At the MACE-MPA-0 (machine-learned potential) level, Rh2Co2Hg2AlGa [P-4m2] shows an E_mix (ref. RhCoHgAl and RhCoHgGa, both F-43m) of 0.998 meV per atom.